Computed values

When Ba$_3$LaRu$_2$O$_9$ [No. 194] is calculated with DFT (r2SCAN), the density is 6.40 g/cm³.
When V5CAs3 [P63/mcm] is calculated with DFT (r2SCAN), the density is 7.10 g/cm³.
When CaLa12Co6 [Im-3] is calculated with DFT (r2SCAN), the density is 6.17 g/cm³.
When Ba$_4$Sr [No. 87] is calculated with DFT (r2SCAN) (remark: elastically unstable), the density is 3.25 g/cm³.
When UOF4 [R3m] is calculated with DFT (r2SCAN), the density is 5.63 g/cm³.
We ran r²SCAN+U on Ti2OF5 [Imm2] and found that its density is 3.05 g/cm³.
We ran DFT (r2SCAN) on MnCo$_4$Zn$_2$ [No. 65] and found that its density is 8.02 g/cm³.
We ran DFT (r2SCAN) on V$_2$In [No. 139] and found that its density is 7.34 g/cm³.
We ran r²SCAN+rVV10 on Sr$_2$Au$_2$BiAs [No. 187] and found that its density is 8.76 g/cm³.
We ran DFT (r2SCAN) on Y$_5$Al$_2$ [No. 72] and found that its density is 4.21 g/cm³.
When SrZn4Sn3 [P4/mmm] is calculated with DFT (r2SCAN), the density is 6.24 g/cm³.
We ran r²SCAN+U on SrCaMnNbO₆ [I4̄m2] and found that its density is 5.00 g/cm³.